DFT results

When TlCrVCl6 [P-31c, trigonal] is calculated with r²SCAN+U+rVV10, the m*_DOS (electrons) is 6.4 mₑ, the CB effective density of states at 300 K is 4e+20 per cm³, the splitting between the lowest CB and the next like-spin CB is 0.00 eV, the spin splitting between the conduction band edges is 1.34 eV, the hole effective mass is 6.9 mₑ and the mh* (DOS) is 5.5 mₑ.
When Y3MgRhIr2Zn2 [Amm2, orthorhombic] is calculated with r²SCAN, the bare intraband plasma frequency ħω_p is 3.66 eV, the smallest principal Drude plasma energy ħω_p is 3.33 eV, the lowest plasmon frequency is 13.81 eV, the negative of the ratio of the real to the imaginary part of the permittivity at 633 nm is 0.10, the solar absorptivity of the opaque material is 40 % and the light transmittance τv of a 10 nm layer is 22 %.
When Cs2Zn(N3)4 [Pca21] is calculated with HSE06, the calculated energy gap is 5.30 eV.
We ran r²SCAN+rVV10 on panichiite ((NH4)2SnCl6) and found that its E_above_hull is 0.0 meV per atom, its cohesive energy per atom is 3.23 eV atom⁻¹, its theoretical density is 2.50 g/cm^3 and its ΔEf with SOC is -0.897 eV atom⁻¹. When it is measured, the density is 2.4 g/cm³ (cubic, single crystal, 292 K) and the formation enthalpy is -1237 kJ/mol (single crystal, 298 K).
We ran HSE06 on InTi4N3 [P63/mmc] and found that its calculated band gap with SOC is 0.00 eV.
We ran r²SCAN on LaIrSi2 [R-3m] and found that its interband ε2 at 3 eV is 11 and its interband ε2 at 5 eV is 8.4.
When Y3BiO6 [Cmc21] is calculated with r²SCAN shifted to the HSE06 gap, the long-wavelength limit of the optical refractive index n∞ is 2.16, the optical dielectric constant is 4.68, the n at 589 nm is 2.26, the optical anisotropy Δn in the long-wavelength limit is 0.089, the optical birefringence at 589 nm is 0.087 and the lowest photon energy with direct absorption coefficient α_dir ≥ 1 μm⁻¹ is 2.81 eV.
We ran r²SCAN on BaCaAuSi3 [Fmmm, orthorhombic] and found that its Ba 5p orbital occupancy per atom is 6.0, its centre of gravity of the occupied Ba 5p states with respect to the Fermi energy is -13.31 eV, its Au 5d orbital occupancy per atom is 9.6, its centre of gravity of the occupied Au 5d states with respect to the Fermi energy is -5.33 eV, its Si 3p orbital occupancy per atom is 3.4 and its centre of gravity of the occupied Si 3p states with respect to the Fermi energy is -2.96 eV.
We ran r²SCAN+rVV10 on Tl2BiSbTe4 [P2/m, monoclinic] and found that its Tl 6s orbital occupancy per atom is 1.9, its mean energy of the filled thallium 6s states measured from the valence band edge is -5.26 eV, its Tl 6p orbital occupancy per atom is 1.2, its Bi 6s orbital occupancy per atom is 2.0, its mean energy of the filled bismuth 6s states measured from the valence band edge is -11.06 eV and its Bi 6p orbital occupancy per atom is 2.6.
When CuMn5(PO4)4 [P2_1, monoclinic] is calculated with r²SCAN+U, the VB1–VB2 splitting in the spin channel of the VBM is 0.04 eV.
When Li2BaMg(PO4)2 [P-3, trigonal] is calculated with r²SCAN shifted to the HSE06 gap, the lowest photon energy with direct absorption coefficient α_dir ≥ 1 μm⁻¹ is 8.21 eV, the calculated absorption edge offset above Eg is 0.33 eV, the lowest photon energy with direct absorption coefficient α_dir ≥ 10 μm⁻¹ is 8.56 eV, the absorption coefficient at 589 nm from direct transitions is 0.00 per μm and the ideal PCE at 0.5 μm absorber thickness (direct transitions only) is 0.0 %.
When Y5Co2Ge [I4/mcm, tetragonal] is calculated with r²SCAN, the E_f is -0.32 eV atom⁻¹.
When Hf3MnCo2 [P4/mmm, tetragonal] is calculated with r²SCAN, the abs(CQ) for Co is 13.3 MHz and the highest zero-field quadrupole resonance frequency of the Co nuclei is 2.85 MHz.
We ran r²SCAN on BaHg2(BO3)2 [P-1, triclinic] and found that its electron effective mass m* is 0.78 mₑ.
When YMnGe [P4/nmm, tetragonal] is calculated with r²SCAN, the interband ε2 at 0.5 eV is 21, the interband ε2 at 0.75 eV is 22, the interband ε2 at 1 eV is 26, the interband ε2 at 1.25 eV is 21, the interband ε2 at 1.5 eV is 16 and the interband ε2 at 2 eV is 22.
We ran r²SCAN on ScCo6As4 [P-6m2, hexagonal] and found that its electric field gradient (EFG) Vzz at scandium nuclei is -1.49 ×10²¹ V/m², its EFG asymmetry (Sc) is 0.04, its abs(CQ) for Sc is 7.92 MHz and its highest zero-field quadrupole resonance frequency of the Sc nuclei is 1.70 MHz.
We ran r²SCAN on YSc2Al [P4/mmm, tetragonal] and found that its electric field gradient (EFG) Vzz at aluminum nuclei is 0.41 ×10²¹ V/m², its EFG asymmetry (Al) is 0.00, its abs(CQ) for Al is 1.46 MHz and its highest zero-field quadrupole resonance frequency of the Al nuclei is 0.437 MHz.
When PaHCl2 [P6_3/mmc, hexagonal] is calculated with r²SCAN+rVV10, the net magnetization is 0.28 T and the DOS spin polarization at EF is 100 %.
When LaPdCuSn2 [P4/nmm, tetragonal] is calculated with r²SCAN, the volume per atom is 22.1 Å^3/atom.
When CaCuZn6 [P4/mmm, tetragonal] is calculated with r²SCAN, the intensity reflection coefficient at 450 nm is 77 %, the intensity reflection coefficient at 550 nm is 82 %, the intensity reflection coefficient at 633 nm is 85 % and the intensity reflection coefficient at 650 nm is 86 %.
We ran HSE06 on Sr2CuO2Br [R-3m, rhombohedral] and found that its calculated minimum direct band gap is 4.23 eV and its calculated band gap with SOC is 4.17 eV.
When Hf2TaAl [P4/mmm, tetragonal] is calculated with r²SCAN, the ρλ along the worst axis is 21.8 ×10⁻¹⁶ Ω m².
We ran r²SCAN on FeRh5Cu2 [I4/mmm, tetragonal] and found that its average Fe Bader charge is 0.79 e, its average Rh Bader charge is -0.23 e and its average Cu Bader charge is 0.18 e.
We ran r²SCAN on NASICON-type SrTi4(PO4)6 and found that its C11 is 120 GPa, its C12 is 6.0 GPa, its C13 is 57.6 GPa, its C33 is 177 GPa, its C44 is 67.3 GPa and its C14 is -11.1 GPa.